With r2SCAN meta-GGA, we obtain for SnRh$_{12}$Ti$_{3}$ (#123) a calculated band gap including spin-orbit coupling of 0.00 eV.
With r2SCAN+rVV10 shifted to the HSE06 gap, we obtain for ErCeTe$_{3}$ (#63) a long-wavelength refractive index of 3.03, an ε$_{∞}$ of 9.18, a refractive index n (λ = 589 nm) of 3.46, a long-wavelength refractive-index anisotropy of 0.150, a birefringence (λ = 589 nm) of 0.097 and an optical absorption edge at 1 μm⁻¹ (direct transitions only) of 1.21 eV.
Calculations on PdNb$_{6}$Ta (#200) with r2SCAN meta-GGA yield an interband part of Im ε(ω) at a photon energy of 0.5 eV of 148, an interband part of Im ε(ω) at a photon energy of 0.75 eV of 86, an interband part of Im ε(ω) at a photon energy of 1 eV of 78, an interband part of Im ε(ω) at a photon energy of 1.25 eV of 46, an interband part of Im ε(ω) at a photon energy of 1.5 eV of 36 and an interband part of Im ε(ω) at a photon energy of 2 eV of 32.
With r2SCAN meta-GGA, we obtain for In$_{2}$Pd$_{8}$S (#71) a CIE L* of 79, a CIELAB a* of 3, a colour coordinate b* of 2 and a CIELAB chroma C* of 4.
With r2SCAN meta-GGA, we obtain for GaZn$_{3}$Ir$_{2}$Sr$_{2}$ (#8) an elastic constant C$_{46}$ of 1.1 GPa.
Calculations on BeBaH$_{4}$ (#137) with HSE06 hybrid DFT yield a calculated direct band gap of 4.17 eV and a calculated band gap including spin-orbit coupling of 4.10 eV.
With r2SCAN meta-GGA, we obtain for Zn$_{2}$Pd$_{4}$La$_{3}$ (#12) an interband part of Im ε(ω) at a photon energy of 0.5 eV of 77, an interband part of Im ε(ω) at a photon energy of 0.75 eV of 49, an interband part of Im ε(ω) at a photon energy of 1 eV of 35, an interband part of Im ε(ω) at a photon energy of 1.25 eV of 26, an interband part of Im ε(ω) at a photon energy of 1.5 eV of 20 and an interband part of Im ε(ω) at a photon energy of 2 eV of 11.
Calculations on Ba2MgSn3 (Cm) with r2SCAN meta-GGA yield a wavelength of the reflectance dip of 670 nm and a reflectance at the dip of 43 %.